First-principles data

Q: What does RPBE//rev-vdW-DF2 give for the surface reaction OC(O)C(O)CC(O)O_ads → OC(O)CC(O)CO_ads + O_ads on single-crystal Cu(111) (remark: a lower path, on which other bonds change too, may exist)?
A: The energy barrier for the surface reaction from the adsorbed initial state is 1.37 eV.

Task: estimate the r2SCAN+rVV10//rev-vdW-DF2 result for the *BHN(C(CH3)(NCH(CH3)2))(CH(CH3)2) → *iPr-amd + *BH step on cobalt (0001) (iPr-amd: N,N'-diisopropylacetamidinate) (remark: the same calculation in rev-vdW-DF2 missed its lab check; its magnetic state may differ from rev-vdW-DF2's).
Answer: energy barrier for the surface reaction from the adsorbed initial state 1.14 eV